| Compound | Symmetry | System | Functional | Remark | Result |
|---|---|---|---|---|---|
| N2 Sb1 U2 | P-3m1, No. 164 | (11-20) face, 5.7 Å film | PBEsol | - | mean distance to the nearest neighbour 2.344 Å; distance between the film's outermost nuclei 4.176 Å; shortest distance between two atoms 2.129 Å |
| HfSSe | - | neutral Se-on-Hf antisite (next to 2 S and 4 Se) in a sheet, 36-atom cell | PBEsol | - | calculated widest gap near the Fermi level 0.814 eV; calculated gap between filled and empty levels 0.814 eV |
| Ca1 P2 Pt7 Sb2 | I4/mmm, No. 139 | lead on the antimony site (Pb_Sb), 1 in 4 | r²SCAN | - | substitution energy 0.27 eV |
| Ni1 Zr3 | Cmcm, No. 63 | (100) face, 8.0 Å film | EAM (force field) | - | surface energy 1.81 J/m² |
| S3 Se1 Ta1 Tl3 | R3m, No. 160 | neutral vacancy on the thallium sublattice (V_Tl), 32-atom cell, from the pure elements | PBEsol | - | formation energy 1.69 eV |
| Fe3Ir | Pmmn | (100) surface, 4.0 Å film | HISS | doubtful: it includes the strain energy of another functional's geometry | surface energy 0.91 J/m² |
| Al2GaB3N6 | P31m | (10-10) surface, 12.8 Å film | HSE06@PBE | - | electron affinity 2.09 eV |
| Co4 Rh3 | R-3m, No. 166 | (11-20) face, 3.9 Å film | PBEsol | - | density of states within about 0.2 eV of the Fermi level 1.696 states/eV per atom; spin polarisation near the Fermi level -31.91 %; largest spin moment on one atom 2.010 μB |
| In1 N8 Sc6 Y1 | R3m, No. 160 | neutral vacancy on the nitrogen sublattice (V_N) (site 8 of 8), 48-atom cell, from the pure elements | PBEsol | - | formation energy 3.20 eV |
| Al1 Nb5 | Cmmm, No. 65 | - | PBEsol | - | density of states within about 0.2 eV of the Fermi level 0.880 states/eV per atom; shear modulus (Hill average) 51.85 GPa; Young's modulus (Hill average) 141.3 GPa; Poisson's ratio (Hill average) 0.363; longitudinal speed of sound in a polycrystal 5.520 km/s; transverse speed of sound in a polycrystal 2.561 km/s |
| Au2 Mg1 Y1 Zn2 | P-3m1, No. 164 | (11-20) face, 6.7 Å film | HSEsol | doubtful: it includes the strain energy of another functional's geometry | surface energy 1.33 J/m² |
| As6 Cd6 Ra2 Sr1 | P-31m, No. 162 | - | PET-MAD-S 1.6 (machine-learned potential) | - | bulk modulus 48 GPa |